First-principles data

crystal, symmetry, system, method, remark, result
the gas-phase ion-pair formation e⁻ + Sn(tBu)(NMe2) → Sn(tBu)⁻ + NMe2⁺ (rearranged) + e⁻, -, -, ωB97M-V//ωB97X-D3(BJ), not checked against measurements, 0 K thermochemical threshold energy 7.38 eV
wurtzite indium nitride, P6_3mc, "substitutional vanadium impurity at the indium site, q = +2, defect density 1×10²⁰ cm⁻³, RTA at 300 K, without phonon-carrier scattering", PBEsol (partly with r²SCAN force constants) + T-matrix and Boltzmann transport, "the same calculation in r2SCAN missed its lab check on dopants that give free carriers; the defect's scattering is probably a little low; the change in the bonds probably reaches beyond the atoms calculated; from a small supercell, whose images affect the defect strongly; the host's gap nearly or wholly closes in this functional", frequency below which phonons carry 50% of the heat 1.5 THz; phonon MFP at 50% thermal conductivity accumulation 460 nm
"SiH3-SiH3 + H2O in water, Si-Si bond cleavage (cluster model of silicon)", -, "pure water, 6 explicit water molecules added, via the associative pathway", ωB97M-V/C-PCM//B3LYP-D4, this method missed its lab check, maximum Gibbs energy rise from the reactants or any minimum to a later transition state at 25 °C 128.2 kJ/mol; log10 of the Eyring rate constant per bond (s⁻¹) in pure water at 25 °C -9.7
gaseous ZnCpMe, -, name: (cyclopentadienyl)(methyl)zinc, binary-encounter-Bethe (BEB) theory on Hartree-Fock orbitals with an ωB97M-V threshold, this method missed its lab check, maximum total electron-impact ionization cross section 16.3 Å²
ferroelectric Pca2_1 HfO2(001) film sandwiched between Al(111) electrodes under short-circuit conditions, -, "single-domain film of 8 cation layers, sharp interfaces, fcc Al electrodes strained to the film lattice, P relative to cubic fluorite", r²SCAN+rVV10, this method missed its lab check; the electrode is strained by up to 7.3%; includes any change in the interface's bonding, ΔφBn on switching P from pointing toward the electrode to pointing away from it -0.20 eV; effective screening length of the metal–ferroelectric interface -0.016 Å
otherwise H-covered Ge(110), -, "reaction GeH3SiH3(g) → GeH3* + SiH3* (dissociative adsorption) at two bonded surface atoms (bare Ge and bare Ge), 1.36 nm² cell", HSE06-D3(BJ)//r²SCAN+rVV10, not checked against measurements; other bonds change too; the product isn't quite the equation's, ΔE_rxn from the separated reactants to the product -0.74 eV
the gas-phase reaction Cr(CO)5(CNMe) → Cr(CO)5 + CNMe, -, CNMe: methyl isocyanide, a collision-limit estimate on ωB97M(2)//PBE0-D3(BJ), not checked against measurements, log₁₀ of the upper-bound high-pressure-limit rate coefficient in s⁻¹ at 200 °C -5.0; log₁₀ of the upper-bound high-pressure-limit rate coefficient in s⁻¹ at 300 °C -0.9; log₁₀ of the upper-bound high-pressure-limit rate coefficient in s⁻¹ at 400 °C 1.9
amorphous In-Ga oxide (In:Ga = 2:1), -, "O atom (neighbours Ga at 2.02 Å (which has 5 O), Ga at 2.02 Å (5 O), In at 2.11 Å (5 O), In at 2.36 Å (6 O); 3.03 Å from the defect) at an O vacancy (charge 0; the missing O was bonded to 2 In and 2 Ga; nearest metals In at 1.8 Å, Ga at 1.8 Å, In at 2.1 Å, Ga at 2.3 Å and Ga at 3.7 Å), 1 eV broadening, energy scale calibrated to ZnO's measured peak", LAK with a full core hole on r²SCAN geometries, not checked against measurements; a learned potential made the glass, maximum cross-section σ_max of the 1st of 3 O K-edge absorption peaks 0.87 Mb; cross section at the 2nd of 3 maxima in the O K-edge NEXAFS 0.80 Mb; O K-edge NEXAFS cross section at the 3rd of 3 maxima 0.71 Mb
a-Ga-Zn-O (cation ratio Ga:Zn = 2:1), -, "mean spectrum of 8 random O atoms, quenched structure 4, no defects, broadening of 1 eV, energy axis shifted so the ZnO peak matches experiment", r²SCAN with half a core hole, not checked against measurements; a learned potential made the glass, maximum cross-section σ_max of the 1st of 2 O K-edge absorption peaks 1.08 Mb; cross section at the 2nd of 2 maxima in the O K-edge NEXAFS 0.99 Mb
decomposition of surface-bound CH3C(CH2)(CH3)NH2 to surface-bound CH3C(CH2)2NH2 and hydrogen adatom on Pt(111), -, -, RPBE//rev-vdW-DF2, not checked against measurements, reaction energy at infinite separation of the adsorbed species -0.05 eV
a single Ru adatom at an A step (with a square microfacet) of Pd(111), -, -, r²SCAN+rVV10, "the adatom is metastable, as it's lower once it enters or rearranges the surface; the slab's magnetism may be an artefact", step-foot site energy referenced to the terrace -1.145 eV
otherwise H-terminated diamond(001)-(2×1) surface, -, "reaction BH2* → BH* + H* (decomposition of an adsorbed fragment; the group's H moves to a surface C atom that is bonded to its site) at the two atoms of one dimer (C-BH2 and bare C), 1.01 nm² surface cell", transition-state theory on RPBE//r²SCAN+rVV10, r2SCAN+rVV10 missed its lab check on barriers; the surface rearranged as it relaxed, log10 of the rate constant in s⁻¹ at 700 °C 7.8; log10 of the rate constant in s⁻¹ at 900 °C 8.7; log10 of the rate constant in s⁻¹ at 1100 °C 9.4
cubic boron nitride, F-43m, "substitutional manganese impurity at the boron site, charge +1, spin 1/2, about D2d symmetry, nucleus: Mn with 4 N at 1.75 Å, part of the defect and with the most spin", r²SCAN on HSE06 geometries, not checked against measurements, ⁵⁵Mn NQCC (eQV_zz/h) 92.4 MHz
monoclinic hafnium oxide, -, "carbon-yttrium pair (C_O–Y_Hf), charge +2, at a 3-fold site of O, C1 symmetry, local vibrational mode: the highest of 2, mainly a stretch of O-C", HSE06 at r²SCAN's lattice, "its lab check passed, but had no case like this", ν_harm 1126 cm⁻¹
additional O atom in a-TaC, -, "mean over supercells, 50 % occupancy of the lowest-energy site vs. ideal triplet O2 gas", DFT-r2SCAN, "not checked against measurements; the glass itself settled at a site, which makes this unsure; a most stable site has a host atom moved to another place, and a lower one may have been missed; a site's energy may be too low, if the glass itself settled; a learned potential made the glass", lg(p_gas/bar) at 25 °C -126.6; lg(p_gas/bar) at 100 °C -99.3; lg(p_gas/bar) at 400 °C -51.0
"surface reaction Si3H8* → SiH3SiHSiH3* + H* on CoSi (100), Co/Si-terminated, carrying 1.9 Cp per nm² beforehand", -, surface cell area 1.56 nm², RPBE//rev-vdW-DF2, the clean surface's cell may differ in width; the clean surface's value is doubtful, "transition-state destabilization relative to the clean surface, both energies referenced to the gas (positive = less stable) 0.67 eV"
bare (110) facet of GaSb, -, "etch step (*F)2GaF2 → the surface without it + GaF3(g) (GaF3 leaving; once the site has reacted with 3 F2), 1.58 nm² surface cell", r²SCAN+rVV10, other bonds change too, "zero-point vibrational energy correction to the reaction energy, final state the separated products -0.03 eV"
N dangling bond (backed by two Si) near the interface of Si3N4 on GaN(1-100), -, "3.1 Å into the amorphous Si3N4 from interface 1, total charge 0, reaction: N• + H2 → N-H + H", RPBE + transition-state theory with a kT/h prefactor, one path at one site in one model; not checked against measurements, "log10 of the ZPE-corrected forward rate constant in s⁻¹ at 125 °C 9.9; log10 of the ZPE-corrected forward rate constant in s⁻¹ at 400 °C 11.4; log10(k_reverse [s⁻¹]) at 125 °C, incl. ZPE 2.5; log10(k_reverse [s⁻¹]) at 400 °C, incl. ZPE 7.0"
HfSiO4, I41/amd, "Sc on Hf's site, net spin 2 μB at charge +1 and 1 μB at charge 0", DFT-HSE06, "the same atoms are lower as another defect; a real capture probably passes through an excited state; from an extrapolated curve; such barriers missed their lab check, and real ones can be far lower", "classical h⁺ capture barrier (CCD curve crossing, q_initial = 0) 0.19 eV; Marcus activation energy for hole capture by the defect in charge state 0 0.20 eV"
bromine-doped R3m InGaZnO4 with a dopant concentration of 1.4×10²¹ cm⁻³ (2.78% of the oxygen sites), -, "Ga and Zn in separate layers, periodic neutral dopants, site beside 1 Ga and 3 Zn, undoped r2SCAN lattice, site symmetry m, no SOC", DFT-r2SCAN, not checked against measurements, band velocity at the Fermi surface normalized to the undoped band's (corrected for the dopant array's band folding) 1; unfolded spectral weight at the Fermi level 96 %; bromine admixture in the band at the Fermi energy 1.2 %; replaced-atom character of the undoped band at the Fermi surface 1.2 %
amorphous form of Ga2O3, -, "Ga atom (bonded to 5 O; to 4 O without the defect; 2.31 Å from the defect) at interstitial H (charge +1; as a hydroxyl; nearest metals Ga at 2.3 Å, Ga at 2.6 Å, Ga at 2.7 Å, Ga at 2.7 Å and Ga at 2.9 Å)", DFT-r2SCAN, "not checked against measurements; a learned potential made the glass; without the cell's charged background, about 0.2 eV higher per unit of positive charge; with the core hole its sign may differ", "Ga 1s binding energy shift without final-state effects, relative to the Ga average in the defect-free film 0.17 eV; defect-induced initial-state shift in the Ga 1s binding energy of the same atom 0.32 eV"
gas-phase dissociative electron attachment e⁻ + TaCl3(OEt) → TaCl3⁻ + OEt, -, -, CCSD(T)//ωB97X-D3(BJ), not checked against measurements; a ground state's spin is unsure; a structure keeps a stray imaginary mode, 0 K thermochemical threshold energy 3.25 eV
cubic nickel, Fm-3m, "under uniaxial tension along [211], all other stress components relaxed", DFT-PBEsol, -, net magnetic moment M per 1-atom cell at tensile strain ε = 0% 0.62 μ_B; net magnetic moment M per 1-atom cell at tensile strain ε = 1% 0.62 μ_B; net magnetic moment M per 1-atom cell at tensile strain ε = 2.5% 0.62 μ_B; net magnetic moment M per 1-atom cell at tensile strain ε = 5% 0.63 μ_B; net magnetic moment M per 1-atom cell at tensile strain ε = 7.5% 0.63 μ_B
"Sc/H co-substituted polar orthorhombic ZrO2, Sc at 3.12% of the cation sublattice and H at 1.56% of the anion sublattice", -, "fully relaxed, one Zr31ScO63H special quasirandom structure (SQS), single-domain, x_1 along the long axis and x_3 along P, with P referenced to fluorite", DFT-PBEsol, not checked against measurements, "piezoelectric coefficient d33 -2.3 pm/V; piezoelectric coefficient d31 -2.2 pm/V; piezoelectric coefficient d32 -3.1 pm/V; piezoelectric coefficient d15 -3.0 pm/V; piezoelectric coefficient d24 9.2 pm/V; effective piezoelectric coefficient d33,f of a clamped film along c -4.06 pm/V"